Simulation summary

1. ordered Cd0.25Zn0.75Se0.25Te0.75 (space group R3m, #160), at 8 GPa: DFT (r2SCAN) a-axis length 4.155 angstrom, c-axis length 40.71 angstrom, crystallographic density D_x 6.304 g/cm³, mean NN distance 2.499 angstrom, shortest Zn–neighbor distance in the first coordination shell 2.366 angstrom, longest Zn–X distance (X = first-shell neighbor) 2.544 angstrom
2. Ir7In (space group Fm-3m): DFT (r2SCAN) (remark: doubtful) density of states within about 0.2 eV of the Fermi energy 0.695 states/eV per atom
3. sodium antimonite (space group C2/c, #15): DFT (PBEsol) volume per atom 15.2 Å³ per atom
4. Ga2IrSc (space group Cmcm, #63), -3% uniaxial strain along [010]: PET-OMat-S (machine-learned potential) (remark: without LO-TO splitting) highest-frequency Γ mode without LO–TO splitting 236 1/cm
5. AlZnIrTi (space group F-43m, #216), -3% uniaxial strain along [111], other dimensions held: DFT (PBEsol) E_strained − E_unstrained 15.76 meV atom⁻¹, uniaxial stress (tension positive) -11.96 GPa
6. InYSe2 (space group R-3m, #166): DFT (PBEsol) crystallographic density D_x 5.529 g/cm³, mean NN distance 2.938 angstrom, a-axis length 4.062 angstrom, c-axis length 22.80 angstrom, ⟨d⟩ from the Y site to its 6 NNs 2.849 angstrom
7. AlRhTiMg (space group F-43m, #216): DD-r2SCANH calculated E_gap 1.04 eV
8. SnSi2Ge3 (space group Cm, #8), +2% biaxial strain in the (001) plane: DFT (PBEsol) (remark: without LO-TO splitting) highest-frequency Γ mode without LO–TO splitting 432 1/cm